Simulation summary

Formula, System, Theory, Remark, Surface energy [J/m²]
(211) surface of antipolar orthorhombic (Pbca) Hf0.5Zr0.5O2, "long axis a, bare, lowest termination found", r2SCAN+rVV10, not checked against measurements, 1.56
(110) surface of tetragonal (P42/nmc) ZrO2, "indexed on the primitive cell, with water at a chemical potential of -1.0 eV from a free molecule's energy at 0 K, lowest termination found", r2SCAN+rVV10, this method missed its lab check, 0.98
(010) surface of θ (C2/m) Al2O3, "bare, lowest termination found", r2SCAN+rVV10, not checked against measurements, 2.29